Calculated properties

crystal	symmetry	system	functional	remark	formation energy [eV]
In4PAsSb2	R3m	neutral In-on-Sb antisite (site 1 of 2), 32-atom cell, from the pure elements	r²SCAN	doubtful: it includes the strain energy of another functional's geometry	1.13